Simulation summary

Crystal & Space group & Case & Method & Remark & Result \\
\hline
gas-phase dissociative ionization e⁻ + InMe3(OH2) → InMe3⁺ + H2O + 2 e⁻ & - & - & CCSD(T)//ωB97X-D3(BJ) & not checked against measurements & thermochemical threshold at 0 K 8.48 eV \\
AlRh & Pm$\bar{3}$m & free-standing (110) slab, 4 nm thick,, 19-atomic-layer film with current flowing along [001] at 300 K & RPBE on rescaled r2SCAN geometries & not checked against measurements & G$_{ball}$/W (ΔE$_{F}$ = -0.2 eV) 21.8 G₀/nm; G$_{ball}$/W (ΔE$_{F}$ = -0.1 eV) 23.8 G₀/nm; G$_{ball}$/W (ΔE$_{F}$ = +0.1 eV) 27.6 G₀/nm; G$_{ball}$/W (ΔE$_{F}$ = +0.2 eV) 32.4 G₀/nm \\
the aqueous equilibrium [Fe(H2O)6]³⁺ + H2NSO3⁻ ⇌ [Fe(H2NSO3)(H2O)5]²⁺ + H2O & - & ligand, in any protonation state: sulfamate & r2SCAN-D4/SMD//B3LYP-D4 with 12 explicit outer waters & the same calculation in ωB97M-V/SMD missed its lab check; the method's mean absolute error on like measurements is 1.9 log units & decadic logarithm of the complexation constant at 25 °C -0.1 \\
InP & F$\bar{4}$3m & under uniaxial tension along [111], all other stress components relaxed & PBEsol & - & true tensile stress at 15% strain 12.3 GPa; true tensile stress at 17.5% strain 12.5 GPa; true tensile stress at 18.8% strain 12.3 GPa; true tensile stress at 20% strain 11.9 GPa \\
CH$_{3}$ on the bare RuAl(110) surface & - & associative (non-dissociative) adsorption at 1.00 nm⁻² & r2SCAN+rVV10 & - & d$_{min}$(C_ads-Ru_surf) 2.28 Å; d$_{min}$(C_ads-Al_surf) 2.26 Å; largest-magnitude change in C-H bond length on adsorption (signed) 0.047 Å \\
BOC(CH$_{3}$)(CHC(CH$_{3}$)(O))* → acac* + B* on the Rh(111) surface & - & acac: acetylacetonate & r2SCAN+rVV10//rev-vdW-DF2 & the same calculation in rev-vdW-DF2 missed its lab check; a much lower path may exist; the slab's lower magnetic state isn't used & barrier height from the adsorbed reactant to the transition state 1.57 eV \\
SiO2 on Si0.75Ge0.25(001) strained to Si & - & Si atom (bonded to 3 O at 1.62 to 1.65 Å and 1 Si at 2.51 Å; 1.3 Å from the defect's centre; 5.3 Å into the amorphous SiO2 from the interface) at an O vacancy (charge 0; 4.5 Å into the amorphous SiO2 from the interface) in a stack & r2SCAN ΔSCF on HSE06 geometries & atoms' shifts narrowly missed their lab check; one small model of the interface; the alloy is an ordered stand-in; the frozen core made Si's shifts 12% too large in test molecules & defect-induced shift in the Si 2p binding energy of the same atom -0.64 eV \\
amorphous In-Ga-Zn oxide (In:Ga:Zn = 4:2:3) & - & Zn atom (bonded to 3 O; to 4 O without the defect; 3.98 Å from the defect) at interstitial H (charge -1; as H on metal; nearest metals Ga at 1.8 Å, In at 1.8 Å, Zn at 2.5 Å, In at 2.8 Å and Ga at 2.8 Å) & HSE06 on r2SCAN geometries & such values missed their lab check; a learned potential made the glass; usually not the lowest form at this charge & C_Q(⁶⁷Zn) 46.3 MHz \\
6-coordinate surface site on α-AlF$_{3}$(01$\bar{1}$2) & - & ligand transfer F* + AlCl(CH3)2 → CH3* + AlFCl(CH3), which hands CH3 to a top Al atom (originally bonded to 6 F), 1.92 nm² surface cell & r2SCAN+rVV10 & - & length of the newly formed C-Al bond in the product 1.95 Å \\
dissociation of CFCl$_{2}$Br into CCl$_{2}$Br and F in the gas phase & - & - & B2GP-PLYP-D3(BJ)//ωB97X-D3(BJ) & not checked against measurements & bond dissociation energy (BDE) at 0 K 4.36 eV \\
amorphous indium gallium zinc oxide with an atomic ratio of In:Ga:Zn = 3:1:2 & - & O atom (bonded to 2 In and 1 Ga; 3.98 Å from the defect) at interstitial H (charge -1; as a hydroxyl; nearest metals Zn at 2.3 Å, Ga at 2.4 Å, Zn at 2.7 Å, In at 2.8 Å and Ga at 2.8 Å) & LAK on r2SCAN geometries & such values missed their lab check; a learned potential made the glass; it may ionize in a larger cell; metals trap two of the electrons, and in HSE06 such forms are almost never as stable as charge +1; includes a lasting rearrangement of the glass & ¹⁷O C_Q 5.36 MHz \\
dissociation of Al(CH$_{3}$CH(CH$_{2}$)CH$_{3}$)2I* into Al(CH$_{3}$CH(CH$_{2}$)CH$_{3}$)I* and CH$_{3}$CH(CH$_{2}$)CH$_{3}$* on Al-terminated γ-TiAl(110) & - & - & harmonic transition-state theory on RPBE//rev-vdW-DF2 & - & log10 k$_{fwd}$ (s⁻¹) at 200 °C 12.4; log10 k$_{fwd}$ (s⁻¹) at 300 °C 12.4; log10 k$_{fwd}$ (s⁻¹) at 400 °C 12.5; log10(k$_{rev}$/s⁻¹) at 300 °C, per site at unit coverages 7.4; log10 of the reactive sticking coefficient at 300 °C -6.4 \\
an isolated pair of neutral K and Se atoms & - & lowest electronic state found, the interaction energy over the bare nuclei's repulsion & scalar-relativistic r2SCAN & not checked against measurements & Coulomb screening function at an internuclear distance of 1.1 Å 0.00931; Coulomb screening function at an internuclear distance of 1.2 Å 0.00668; Coulomb screening function at an internuclear distance of 1.3 Å 0.00482; Coulomb screening function at an internuclear distance of 1.4 Å 0.00351; Coulomb screening function at an internuclear distance of 1.5 Å 0.00258; Coulomb screening function at an internuclear distance of 1.6 Å 0.00186 \\
gas-phase reaction IrH(CO)$_{2}$⁻ → IrH(CO)⁻ + CO & - & - & ωB97M-V//ωB97X-D3(BJ) & not checked against measurements; includes a large, rough spin-orbit shift & energy change on dissociation at 0 K 1.49 eV \\
clean amorphous InGaZnO$_{4}$ surface & - & surface Zn atom (bonded to 3 O, and to N of the adsorbate; 1.6 Å below the adsorbate-free surface's top heavy atom; one of 2 alike) beside intact adsorbed N2H4, adsorbed at an areal density of 0.86/nm² & r2SCAN+rVV10 & one small patch, and a learned potential made the glass & shortest Zn–O bond 1.89 Å; maximum bond distance r$_{max}$(Zn–O) 2.02 Å; length of the Zn-N bond to the adsorbed species 2.09 Å \\
sinoite (Si$_{2}$N$_{2}$O) & - & magnesium interstitial, in the lowest-lying minimum on its diffusion path & PBEsol & not checked against measurements & relaxation volume ΔV$_{rel}$ of the +2 charge state, Fermi energy at the valence band edge -14.0 Å³; V$_{rel}$ (q = +2, E$_{F}$ = CBM) 6.8 Å³ \\
HfO$_{2}$ with the monoclinic P21/c structure, Gd acceptors on 6.25% of the cation sublattice, O-site vacancies (1.56%) providing charge compensation & - & polar-phase (001) in-plane lattice, ε$_{∥}$ = -1%, this phase in its lowest-energy epitaxial orientation, single quasirandom Hf$_{30}$Gd$_{2}$O$_{63}$ supercell & LDA & not checked against measurements & short lattice constant of the pseudocubic cell 4.946 Å; second-longest pseudocubic lattice parameter 5.147 Å; length of the longest pseudocubic cell edge 5.284 Å \\
β-Si$_{3}$N$_{4}$(0001) without adsorbates & - & reaction Hf(NMe2)4 → Hf(NMe2)3* + NMe2* (dissociative adsorption), 1.50 nm² surface cell & HSE06-D3(BJ)//r2SCAN+rVV10 & not checked against measurements; other bonds change too & reaction energy ΔE, separated reactants → product -6.29 eV \\
isolated Ni⁰–Ge⁰ atom pair & - & lowest-energy spin-unrestricted solution found & scalar-relativistic MP2 & less sure, as one determinant describes the pair poorly; unlike r2SCAN's & excess of α over β electrons at an interatomic distance of 2 Å 2 \\
Ge & - & substitutional iridium atom, spin-polarized, total moment 1 μB at charge state 0 and 0 μB at charge state -1 & HISS & the spin is unsure; such barriers missed their lab check, and real ones can be far lower & Marcus barrier for electron capture in charge state 0 0.07 eV; Marcus barrier for hole capture in charge state -1 0.24 eV \\
amorphous Al$_{2}$O$_{3}$ with 7.2 OH/nm² & - & MoO2Cl2 adsorbed on a full inhibitor layer of butylphosphonic acid (bound by BuPO3H2 + OH* → PC4H10O3* + H2O; 5.4 per nm²), less one molecule per cell,, surface cell area 1.11 nm², p = 10 Pa & transition-state theory on rev-vdW-DF2//r2SCAN+rVV10 & not checked against measurements; one patch of a glass that a learned potential made; the reference layer relaxed to a lower form; the slab has a lower form; with estimated vibrations & log10 θ$_{mol}$,eq (fractional, non-reactive) at 400 °C -8.2 \\
a-InGaZnO (In:Ga:Zn = 1:1:2) with one O atom replaced by N & - & at an O site with original bond lengths of 1.86 and 1.88 Å (Ga–O) and 1.99 Å (Zn–O) & HSE06 (relaxed in HSE06) & a learned potential made the glass; not checked against measurements, and a related check on crystals missed; one site in one model & (0/-1) defect level below the bottom of the conduction band 0.82 eV; (0/-1) defect level above the top of the valence band 1.64 eV \\
gas-phase reaction AlH(CH3)F → AlH(CH3) + F & - & - & optB88-vdW//PBE0-D3(BJ) & not checked against measurements & molar enthalpy of reaction at 298 K 669.4 kJ/mol \\
clean cobalt (0001) surface & - & ordered monolayer of the sulfonic acid C12H26O3S (R-SO3H → RSO3* + ½ H2, R = dodecyl), 3.17 molecules/nm², 1 per cell & rev-vdW-DF2 & - & number of gauche torsions along the tails, N$_{g}$ 0 per cell; average number of bonds to the surface 2 per molecule; average O(molecule)–Co(surface) bond distance 2.00 Å \\
Ge-substituted 4H-SiC (P63mc, dopant concentration 3.8×10²⁰ cm⁻³, 0.781% of C positions) & - & neutral dopant in a periodic supercell, quasi-cubic site with 4 Si neighbors, undoped r2SCAN lattice parameters, 3m site symmetry, without SOC & LAK on r2SCAN geometries & not checked against measurements; another form is close in energy, and other methods may prefer it; the valence band edge is ill-defined & theoretical mean in-gap impurity-band position ⟨E$_{IB}$⟩ − E$_{VBM}$ 0.20 eV; theoretical onset of the in-gap impurity band (VBM set to zero) 0.06 eV; theoretical top of the impurity band in the band gap, measured from the valence band maximum 0.45 eV; filling fraction of the dopant-induced band in the gap 100 %; Ge contribution to the impurity band in the band gap 24 %; weight on the first coordination shell of Ge of the impurity band (IB) within the bandgap 17 % \\
cyclo[C(O)CCHCHCHCHCHCH]* → cyclo[C(O)CCCHCHCHCHCH]* + H* on Cu(111) & - & - & harmonic transition-state theory on RPBE//rev-vdW-DF2 & - & log10 k$_{fwd}$ (s⁻¹) at 200 °C 1.9; log10 k$_{fwd}$ (s⁻¹) at 300 °C 4.0; log10 k$_{fwd}$ (s⁻¹) at 400 °C 5.5; log10(k$_{rev}$/s⁻¹) at 300 °C, per site at unit coverages 7.3 \\
one Zn atom on free-standing monolayer 1H-MoS2 with Re in place of one Mo & - & at the transition state for passing through & r2SCAN+rVV10 & - & vertical distance from the sheet midplane 0.96 Å; atoms-in-molecules (AIM) charge on Zn 0.71 e; m$_{Hirshfeld}$(Zn) 0.04 μB; net magnetic moment (spin) 1 μB; shortest Zn–S interatomic distance 2.11 Å; shortest Zn–Re interatomic distance 2.44 Å \\
gaseous InMe3⁺ & - & doublet, cation of: trimethylindium (TMIn) & ωB97X-D3(BJ) & - & ZPE 2.857 eV \\
TiC & Fm$\bar{3}$m & B bound to the C vacancy, B at a site neighboring 6 Ti & RPBE on rescaled r2SCAN geometries & not checked against measurements & interstitial B–vacancy binding energy without zero-point correction (positive = attractive) 1.15 eV; B–vacancy binding energy (relative to interstitial B, positive for attraction, with r2SCAN ZPE correction) 1.16 eV \\
AlN & - & hydrogen–zirconium complex (H$_\text{i}$–Zr$_\text{Al}$), minimum-energy configuration at every charge state & DD-r2SCAN & not checked against measurements & lowest principal value of the elastic dipole tensor for q = -1, E$_{F}$ = E$_{VBM}$ (positive = expansive) 8.2 eV; intermediate principal value of the force dipole tensor (elastic dipole, positive for dilation of the crystal) in the -1 charge state, E$_{F}$ at the valence band top 23.5 eV; largest principal value of the elastic dipole tensor in charge state -1 with the Fermi level at the VBM (positive for lattice expansion) 25.7 eV \\
amorphous In-Ga mixed oxide with a molar In-to-Ga ratio of 2:1 & - & In atom (bonded to 4 O; 3.23 Å from the defect) at an O vacancy holding two H (charge +2; as one H on metal and a hydroxyl; the missing O was bonded to 3 In and 1 Ga; nearest metals In at 2.1 Å, Ga at 2.1 Å, In at 2.4 Å, In at 2.6 Å and In at 3.3 Å) & HSE06 on r2SCAN geometries & such values missed their lab check, which had only other elements; a learned potential made the glass; the sign means little, as η is near 1 & ¹¹⁵In quadrupole coupling C_Q (eQV_zz/h) 98 MHz \\
3-atom Sb cluster on bare NiSi(010), in the setting Pnma, whose b is the shortest axis & - & best structure found, including reacted configurations & RPBE & the same calculation in r2SCAN+rVV10 missed its lab check; it reacts with the surface, and a lower structure may well be missing; the thin slab distorts; the surface is metastable, as it has a lower form & E$_{b}$ = (E$_{slab}$ + n E$_{atom}$ − E$_{cluster}$/slab)/n 3.01 eV \\